{"compound": "MgCd2Co3O6", "space_group": "P3m1, #156", "method": "DFT (PBE)", "largest atomic spin magnetic moment [μ_B]": 2.575}